r²SCAN run on Zr5N6 (space group P-3m1), (0001) surface plane finished: WF = 5.31 eV
r²SCAN run on orthorhombic CaVO3, (120) surface plane finished: WF = 4.13 eV
r²SCAN run on La3Fe2Sb6 (space group P2_1/m), (10-1) surface plane finished: WF = 4.40 eV
r²SCAN run on CsPt4Si4 (space group I4/m), (130) surface plane finished: WF = 3.50 eV
r2SCAN+rVV10 run on Rb2Au (space group P-3m1), (0001) surface plane finished: WF = 2.33 eV
r²SCAN run on YbNiRhAs2 (space group P4/nmm), (101) surface plane, spin-paired calculation finished: WF = 3.38 eV
r²SCAN run on Sc4SiTe3 (space group P2/c), (011) surface plane finished: WF = 3.39 eV
r2SCAN+rVV10 run on GeTe3 (space group Pmm2), (010) surface plane finished: WF = 4.42 eV
r²SCAN run on AlIr2O6 (space group P4_2/mnm), (110) surface plane finished: WF = 6.45 eV
r²SCAN run on B2 HfCo, (210) surface plane finished: WF = 3.91 eV
r²SCAN run on Co3Ni2Pd (space group C2/m), (10-1) surface finished: WF = 4.87 eV
r²SCAN run on Sc3Ti2Ge3 (space group P63/mcm), (11-22) surface finished: WF = 3.79 eV
r²SCAN run on TiBeSi (space group P6_3/mmc), (10-12) surface plane finished: WF = 4.61 eV
r²SCAN run on V2W (space group I4/mmm), (105) surface plane finished: WF = 4.33 eV
r²SCAN run on AlW2O6 (space group P4_2/mnm), (110) surface plane finished: WF = 4.14 eV
r²SCAN run on Mn3Rh4Pd2In2Sn (space group Pmmn), (001) surface plane finished: WF = 4.56 eV
r²SCAN run on Pd5Cu2Si (space group Pbam), (201) surface plane finished: WF = 4.87 eV
PBEsol run on Y4Sb3O (space group P4/nmm), (001) surface plane finished: WF = 3.97 eV
r²SCAN run on ScFeGa5 (space group P4/mmm), (112) surface finished: WF = 4.40 eV
r²SCAN run on Ti4WGe3 (space group I4/mcm), (321) surface plane finished: WF = 4.19 eV
r²SCAN run on NdPbGe (space group Cmcm), (150) surface plane finished: WF = 3.60 eV
r²SCAN run on PdRhTe2 (space group P-3m1), (10-11) surface plane finished: WF = 4.78 eV
RPBE run on CoRu (space group Pmma), (001) surface finished: WF = 4.65 eV
r2SCAN+rVV10 run on ZrSnTe (space group P4/nmm), (001) surface plane finished: WF = 4.74 eV
r²SCAN run on TaW2Mo (space group Fm-3m), (331) surface finished: WF = 4.40 eV
r²SCAN run on Cu6Ge (space group R-3m), (11-23) surface plane finished: WF = 4.67 eV
r²SCAN run on Ac3GeS2 (space group Immm), (103) surface plane finished: WF = 2.41 eV
rVV10 run on TaWSe4 (space group P-3m1), (0001) surface plane finished: WF = 4.68 eV
r²SCAN run on Ti3In2C2 (space group P-3m1), (0001) surface plane finished: WF = 4.14 eV
r²SCAN run on Fe6CoGe (space group R-3m), (01-15) surface plane finished: WF = 4.23 eV
r²SCAN run on Sc2SnTe (space group P4/nmm), (001) surface plane finished: WF = 3.61 eV
r²SCAN run on Re2GaAlSi2 (space group Pmma), (001) surface finished: WF = 3.57 eV